formula & symmetry & method & result \\
\hline
orthorhombic CaAlF$_{5}$ & Immm, No. 71 & r2SCAN shifted to the HSE06 gap & refractive index at 589 nm (along a) 1.38; refractive index at 589 nm (along b) 1.37; refractive index at 589 nm (along c) 1.38 \\
orthorhombic LaBi$_{2}$TaO$_{7}$ & Imma, No. 74 & r2SCAN shifted to the HSE06 gap & refractive index at 589 nm (along a) 2.48; refractive index at 589 nm (along b) 2.45; refractive index at 589 nm (along c) 2.41 \\
monoclinic In$_{2}$GaI$_{8}$ & C2/m, No. 12 & r2SCAN+rVV10 shifted to the HSE06 gap & refractive index at 589 nm (along b) 2.37; refractive index at 589 nm (at 27° from c) 2.45; refractive index at 589 nm (at 26° from a) 2.84 \\
orthorhombic C$_{16}$H$_{8}$S$_{3}$ & Pmn2$_{1}$, No. 31 & r2SCAN+rVV10 shifted to the HSE06 gap & refractive index at 589 nm (along a) 2.72; refractive index at 589 nm (along b) 2.21; refractive index at 589 nm (along c) 1.79 \\